Calculated properties

The La_Ca defect in cubic calcium fluoride (μ_tot(q = 0) = 1 μB, μ_tot(q = -1) = 0 μB, q = 0 in a metastable atomic configuration) was studied in DD-r²SCAN, where its transition level above valence band (0/-1) equals 10.85 eV and its transition level below conduction band (0/-1) equals 1.92 eV.